Computed values

PBE0-D3(BJ)/SMD//B3LYP-D4 run on wet-etch step in which aqueous Cl⁻ breaks the Ti-N bond of Ti(OH)₃-NHTi(OH)₃ (a surface cluster model of surface-oxidized titanium nitride), with 3 extra explicit water molecules and 1 M etchant, route where the new group first attaches to the metal (remark: this method missed its lab check; includes the metal's uptake of water; the metal may hold too few waters; forms with a further bridge, which can be much lower, were left out) finished: G_rel of the reactant complex (RC) at 25 °C, with the infinitely separated reactants set to zero = -17.9 kJ/mol, Gibbs free energy of the first transition state (Ti-Cl bond formation) relative to the separated reactants at 25 °C = 37.8 kJ/mol, Gibbs free energy of the first intermediate (bond intact, new non-water ligand on the metal) relative to the separated reactants at 25 °C = 27.3 kJ/mol, ΔG‡ of TS2 (2 H transfers) measured from the separated reactants at 25 °C = 86.5 kJ/mol, G(INT2) − G(separated reactants) at 25 °C (bond intact, new non-aqua ligand on the metal) = -15.0 kJ/mol, Gibbs free energy of TS3 (Ti-N bond cleavage) relative to the separated reactants at 25 °C = 10.0 kJ/mol
DFT-r2SCAN run on P21/c Hf₀.₅Zr₀.₅O₂ with 6.25% of the cations replaced by Al and 3.12% by W, zero external stress, random alloy modelled by one Zr₁₅Hf₁₄Al₂WO₆₄ SQS (remark: not checked against measurements) finished: mean optical dielectric constant = 4.69